We ran r2SCAN + Landauer transport on Ru at the Σ9 symmetric tilt GB in bcc W with boundary plane (114) and tilt axis [1-10] (substitutional at W site, 2.35 solute atoms/nm²) (remark: this method missed its lab check on pure metals' clean boundaries; may not be converged) and found that its change in specific resistance relative to the clean grain boundary is 0.11 fΩ m², its AR is 1.44 fΩ m², its electron reflection coefficient R (mean) is 55.5 % and its ballistic Landauer conductance per unit area is 0.3868 ×10¹⁵ S/m².

We ran PBEsol + Landauer transport on P occupying Ru sites at a symmetric tilt boundary in CsCl-type RuAl (Σ = 5, boundary plane (210), tilt axis [001]) (0.84 at/nm² of solute) (remark: the same calculation in r2SCAN missed its lab check on pure metals' clean boundaries; may not be converged) and found that its change in specific resistance relative to the clean grain boundary is 0.74 fΩ m², its AR is 2.44 fΩ m², its electron reflection coefficient R (mean) is 76.5 % and its ballistic Landauer conductance per unit area is 0.3140 ×10¹⁵ S/m².

We ran PBEsol + Landauer transport on substitutional Co on Ni sites at the Σ3 (111)[1-10] STGB in CsCl-structured NiAl (3.52 at/nm² of solute) (remark: the same calculation in r2SCAN missed its lab check on pure metals' clean boundaries; what a magnetic solute adds depends strongly on the functional; the functionals differ on the solute's moment; may not be converged; its magnetic state is unsure) and found that its change in specific resistance relative to the clean grain boundary is 0.108 fΩ m², its AR is 0.787 fΩ m², its electron reflection coefficient R (mean) is 46.0 % and its ballistic Landauer conductance per unit area is 0.5851 ×10¹⁵ S/m².

We ran PBEsol + Landauer transport on H at the Σ27 (115)[1-10] symmetric tilt grain boundary of fcc Cu (interstitial solute, areal density 3.01 nm⁻²) (remark: the same calculation in r2SCAN missed its lab check on pure metals' clean boundaries; may depend on the cell's size; may not be converged) and found that its change in specific resistance relative to the clean grain boundary is 0.095 fΩ m², its AR is 0.217 fΩ m², its electron reflection coefficient R (mean) is 19.7 % and its ballistic Landauer conductance per unit area is 0.9088 ×10¹⁵ S/m².

When interstitial N at the θ-CuAl2 (112)[1-10] symmetric tilt grain boundary (1.21 at/nm² of solute) is calculated with r2SCAN + Landauer transport (remark: this method missed its lab check on pure metals' clean boundaries; may include another fault beside the boundary; a lower structure may exist; may not be converged), the change in specific resistance relative to the clean grain boundary is 0.153 fΩ m², the AR is 0.741 fΩ m², the electron reflection coefficient R (mean) is 42.4 % and the ballistic Landauer conductance per unit area is 0.5728 ×10¹⁵ S/m².

When Sn at the Σ3 (112)[1-10] symmetric tilt grain boundary in fcc Ir (substituting for Ir, 2.76 solute atoms per nm²) is calculated with PBEsol + Landauer transport (remark: the same calculation in r2SCAN missed its lab check on pure metals' clean boundaries; may not be converged), the change in specific resistance relative to the clean grain boundary is 0.146 fΩ m², the AR is 0.708 fΩ m², the electron reflection coefficient R (mean) is 58.7 % and the ballistic Landauer conductance per unit area is 0.8284 ×10¹⁵ S/m².

When P substituting for Si at the Σ3 (112)[1-10] symmetric tilt grain boundary in fluorite CoSi2 (0.96 solute atoms per nm²) is calculated with r2SCAN + Landauer transport (remark: this method missed its lab check on pure metals' clean boundaries; the solute hardly binds there; the solute's site lies off the boundary plane; may not be converged), the change in specific resistance relative to the clean grain boundary is 0.030 fΩ m², the AR is 1.74 fΩ m², the electron reflection coefficient R (mean) is 58.5 % and the ballistic Landauer conductance per unit area is 0.3362 ×10¹⁵ S/m².

We ran LAK + Landauer transport on substitutional Co (on Ti) at the (131) twin interface in Strukturbericht C54 TiSi2 (2.74 solutes/nm², a < b < c setting) (remark: the same calculation in r2SCAN missed its lab check on pure metals' clean boundaries; may not be converged) and found that its change in specific resistance relative to the clean grain boundary is 0.21 fΩ m², its AR is 2.12 fΩ m², its electron reflection coefficient R (mean) is 57.1 % and its ballistic Landauer conductance per unit area is 0.2694 ×10¹⁵ S/m².

When Ni-doped Σ5 (210)[001] symmetric tilt grain boundary in fcc Al (interstitial solute, areal density 5.61 nm⁻²) is calculated with PBEsol + Landauer transport (remark: the same calculation in r2SCAN missed its lab check on pure metals' clean boundaries; may not be converged), the change in specific resistance relative to the clean grain boundary is 0.12 fΩ m², the AR is 0.506 fΩ m², the electron reflection coefficient R (mean) is 43.0 % and the ballistic Landauer conductance per unit area is 0.8503 ×10¹⁵ S/m².

We ran LAK + Landauer transport on the bcc Mo Σ17(530)/[001] symmetric tilt GB with Sc solute atoms (substitutional at Mo site, 1.15 solute atoms/nm²) (remark: the same calculation in r2SCAN missed its lab check on pure metals' clean boundaries; may not be converged) and found that its change in specific resistance relative to the clean grain boundary is 0.051 fΩ m², its AR is 0.987 fΩ m², its electron reflection coefficient R (mean) is 53.3 % and its ballistic Landauer conductance per unit area is 0.5395 ×10¹⁵ S/m².

When Cl guest atoms at the symmetric (11-23)[1-100] tilt boundary of hcp Ru (substitutional at Ru site, 3.63 solute atoms/nm²) is calculated with PBEsol + Landauer transport (remark: the same calculation in r2SCAN missed its lab check on pure metals' clean boundaries; the solute changed the boundary's structure; may not be converged), the change in specific resistance relative to the clean grain boundary is 0.152 fΩ m², the AR is 0.799 fΩ m², the electron reflection coefficient R (mean) is 58.1 % and the ballistic Landauer conductance per unit area is 0.7265 ×10¹⁵ S/m².

When the MnP-type NiSi (011) twin boundary with Zn in place of Ni (1.51 at/nm² of solute) is calculated with LAK + Landauer transport (remark: the same calculation in r2SCAN missed its lab check on pure metals' clean boundaries; may not be converged), the change in specific resistance relative to the clean grain boundary is -0.12 fΩ m², the AR is 1.76 fΩ m², the electron reflection coefficient R (mean) is 49.7 % and the ballistic Landauer conductance per unit area is 0.2815 ×10¹⁵ S/m².